Simulation summary

crystal & case & functional & mean density of states in a window of roughly ±0.2 eV centred on E_F [states/eV per atom] & average Fermi velocity [10⁵ m/s] & relative energy vs. the R3̄m polymorph [meV/atom] \\
\hline
hcp Ag & starting from hexagonal close packing & AM05 & 0.289 & 12.89 & 2.38 \\